DFT results

## Ru3Co2NiCu2 in C222, Au substituting for Co (site 2 of 2), 1 in 8
r²SCAN results
electronic DOS in a window of about ±0.4 eV centered on the Fermi energy: 1.002 states/eV per atom
spin polarization P close to the Fermi level: -15.92 %
total spin moment ms of the cell: 23.44 μ_B
maximum site-projected spin moment: 1.961 μ_B

## Sr2CaAg2Al7 in C2/m
vdW-DF-cx results
electronic DOS in a window of about ±0.4 eV centered on the Fermi energy: 0.410 states/eV per atom

## Sc6ON4 in C2/m
HSE06 results
electronic DOS in a window of about ±0.4 eV centered on the Fermi energy: 0.228 states/eV per atom
alloy formation enthalpy from the C2/m parent compounds Sc6N5 and Sc6O5: -40.62 meV/atom

## MgLa2MnC in P4/mmm
BEEF-vdW results
electronic DOS in a window of about ±0.4 eV centered on the Fermi energy: 0.865 states/eV per atom
spin polarization P close to the Fermi level: -15.79 %
maximum site-projected spin moment: 2.723 μ_B

## NbWS2Se2 in Cm, S-site As (site 3 of 4), 1-in-8 replacement
rVV10 results
remark: doubtful: it relaxed to a cell whose proportions differ from the given one's by over 8%
electronic DOS in a window of about ±0.4 eV centered on the Fermi energy: 0.520 states/eV per atom

## Ti2CrN3 in C2/m
r²SCAN results
electronic DOS in a window of about ±0.4 eV centered on the Fermi energy: 0.392 states/eV per atom
spin polarization P close to the Fermi level: -17.72 %
maximum site-projected spin moment: 2.238 μ_B

## Sr2IrCoSi2 in P-4m2, neutral Si vacancy, 24-atom cell
TASK results
electronic DOS in a window of about ±0.4 eV centered on the Fermi energy: 0.561 states/eV per atom

## Ag2Au6Ga2Sb in Cm
PBEsol+D3(BJ) results
electronic DOS in a window of about ±0.4 eV centered on the Fermi energy: 0.301 states/eV per atom

## GeCr2VSe6 in R3, Ge-site Bi, 1-in-4 replacement
PBEsol results
electronic DOS in a window of about ±0.4 eV centered on the Fermi energy: 0.433 states/eV per atom
spin polarization P close to the Fermi level: 74.24 %
total spin moment ms of the cell: 29.62 μ_B
maximum site-projected spin moment: 2.845 μ_B

## PtGaSi in P4/nmm, neutral Pt-on-Si antisite, 24-atom cell
PBEsol results
electronic DOS in a window of about ±0.4 eV centered on the Fermi energy: 0.375 states/eV per atom

## Ag3SbTe4 in C2/m
HSE06 results
electronic DOS in a window of about ±0.4 eV centered on the Fermi energy: 0.371 states/eV per atom

## Ti2NiB2 in P4/mbm, Ni-site Mn, 1-in-8 replacement
r2SCAN+rVV10 results
electronic DOS in a window of about ±0.4 eV centered on the Fermi energy: 0.571 states/eV per atom